Calculated properties

polar Pca2₁ phase of Hf0.5Zr0.5O2 doped with N on 3.12% of anion sites and compensated by vacancies on 1.56% of O sites, (001) film at 0% biaxial strain, one quasi-random Hf16Zr16O61N2 cell; DFT-LDA (remark: not checked against measurements); calculated band gap E_g (counting any defect levels): 3.28 eV